compound & theory & remark & result \\
\hline
4H-SiC covered by Ta$_{0.7}$B$_{0.3}$O$_{2.2}$ & r²SCAN with hybrid band edges & a learned potential made the glass & valence band discontinuity (barrier for holes from 4H-SiC into Ta$_{0.7}$B$_{0.3}$O$_{2.2}$) 2.321 eV \\
crystalline MoTi in contact with HfSiO$_{4}$, interfacial oxygen 2 nm⁻² & r²SCAN with HSE06 band edges & a learned potential made the glass; doubtful & p-type barrier height 4.444 eV \\
crystalline ZrAlN$_{2}$ in contact with HfSiO$_{4}$, interfacial oxygen 4.5 nm⁻² & r²SCAN with HSE06 band edges & a learned potential made the glass; doubtful & p-type barrier height 4.656 eV \\
monolayer Bi2Se3 on Bi(0001) & r²SCAN+rVV10 with HSE06 band edges & this method failed a lab check: a barrier's change between two contacts, against spectra & p-type barrier height 1.643 eV \\
crystalline Cr in contact with ZrO$_{2}$, interfacial oxygen 4.5 nm⁻² & r²SCAN with HSE06 band edges & a learned potential made the glass; doubtful & p-type barrier height 3.748 eV \\
crystalline HfAlC$_{2}$ in contact with Al$_{2}$O$_{3}$, interfacial oxygen 2 nm⁻² & r²SCAN with HSE06 band edges & a learned potential made the glass; doubtful & p-type barrier height 4.981 eV \\
amorphous Hf0.9Si0.1O1.45N0.36 on 4H-SiC & r²SCAN with hybrid band edges & a learned potential made the glass & valence band discontinuity (barrier for holes from 4H-SiC into Hf$_{0.9}$Si$_{0.1}$O$_{1.45}$N$_{0.36}$) 1.331 eV \\
crystalline CuIr in contact with HfO$_{2}$, interfacial oxygen 4.5 nm⁻² & r²SCAN with HSE06 band edges & a learned potential made the glass; doubtful & p-type barrier height 2.349 eV \\